Computed values

- O vacancy near the interface of ZrO<sub>2</sub>/SiO<sub>2</sub> on the Si(001) substrate, a-ZrO<sub>2</sub> region, 1.8 Å from interface 3 (second interface of SiO<sub>2</sub> with ZrO<sub>2</sub>), 3-fold coordinated to Zr: HISS (remark: one site in one model; a lower structure may be missing; the same calculation in HSE06 missed its lab check) effective correlation energy U (charge +1) 0.31 eV
- vitreous ZrO<sub>2</sub>, reaction Zr-O + CH3OH → Zr-OCH3 + H-O of one molecule with one Zr-O bond, single 2.01 Å bond picked for low TS energy, attacked Zr 7-fold coordinated by O, leaving O 2-fold coordinated by Zr, bond angle at that O 150°: PBE0-D3(BJ) on r²SCAN+rVV10 geometries (remark: the same calculation in r2SCAN+rVV10 missed its lab check on reaction energies; a learned potential made the glass; other bonds change too; the search is unsure in glasses with a metal; the molecule falls apart with no barrier; includes a lasting rearrangement of the glass) reaction energy (from the free gas and the empty glass, negative if favourable) -0.07 eV
- amorphous indium gallium zinc oxide with an atomic ratio of In:Ga:Zn = 3:1:2, O atom (bonded to 1 In, 1 Ga and 1 Zn; 2.11 Å from the defect) at interstitial H (charge +1; as a hydroxyl; nearest metals Zn at 2.4 Å, Zn at 2.5 Å, Zn at 2.7 Å, Zn at 2.8 Å and Ga at 3.1 Å): r²SCAN (remark: such values missed their lab check; a learned potential made the glass) quadrupole coupling C_Q of ¹⁷O 4.39 MHz, field-gradient asymmetry η 0.43
- C diffusion along the Σ13 (510)[001] symmetric tilt grain boundary in fcc Cu: RPBE (remark: the same calculation in r2SCAN missed its lab check) activation energy including any defect formation (along [001]) 0.53 eV, activation energy including any defect formation (along [1-50]) 1.24 eV, activation energy in the easiest direction minus the bulk's -0.53 eV, activation energy in the easiest direction minus the bulk's, plus the segregation energy -1.28 eV